DFT results

orthorhombic Nb3 S8 Ta1 (Imm2), under 4.5 GPa pressure; GFN1-xTB (tight binding); density of states within about 0.4 eV of the Fermi level: 0.905 states/eV per atom
Pd5Bi (Cmme); PBEsol; volume: 16.0 Å³ per atom